DFT results

## Ag2ZnO4 [I4_1/a], V_O, in equilibrium with the phases into which the crystal would decompose
r2SCAN with HSE06 band edges results
remark: further charges may be stable; The perfect crystal gains by a distortion that a defect or a carrier set off in another calculation, so it is probably unstable at 0 K, and these numbers are for the undistorted form
formation energy with Fermi level in mid gap: 0.74 eV

## TbTc2 [P6_3/mmc], (10-11) facet, top layer Tc, then TbTc and, on the other side, top layer TbTc, then Tb
DFT-r2SCAN results
mean surface energy: 2.00 J/m²
mean tensile surface stress averaged over directions: 2.4 N/m